| Crystal | Symmetry | Case | Theory | Remark | Result |
|---|---|---|---|---|---|
| HfMnPt₂ | I4/mmm, tetragonal | - | SevenNet-l3i5 (machine-learned potential) | - | volume 16.4 Å³ per atom |
| Mn₂OsSi | Pmmm, orthorhombic | +2.4% biaxial strain in the (100) plane | DFT (r2SCAN) | doubtful: the run may have ended in a false, metastable or unconverged electronic or spin state | density of states within about 0.2 eV of the Fermi level 0.707 states/eV per atom; mean Fermi velocity 3.331 10⁵ m/s; spin polarisation near the Fermi level -6.51 %; largest spin moment on one atom 3.425 μB; energy relative to the unstrained cell 101.6 meV/atom; mean in-plane stress, positive in tension 5.218 GPa |
| NaSnAlF₆ | P1, triclinic | - | DFT-PBEsol | - | density 3.624 g/cm³; mean distance to the nearest neighbour 1.914 Å; lattice constant b 5.422 Å; lattice constant c 5.475 Å; mean distance from the Na site to its 9 nearest neighbours 2.751 Å |
| LuMoN₃ | Ama2, orthorhombic | - | PET-MAD-S 1.6 (machine-learned potential) | - | bulk modulus 133 GPa |
| MnSnF₆ | P1̄, triclinic | on the lattice of CuSnF6 | SCAN+rVV10 | - | net magnetic moment 0.62 μB per atom |
| AuPd2Sn | P4/mmm | - | DFT-PBEsol | without LO-TO splitting | highest zone-center phonon frequency 178 cm⁻¹ |
| CaFe2Si2 | Fmmm | - | hybrid DFT (HSE06) | - | net magnetic moment 1.12 μB per atom |
| BaSr₂Ga | P4mm, tetragonal | - | hybrid DFT (HSE06) | - | density of states within about 0.2 eV of the Fermi level 0.599 states/eV per atom; mean Fermi velocity 3.523 10⁵ m/s |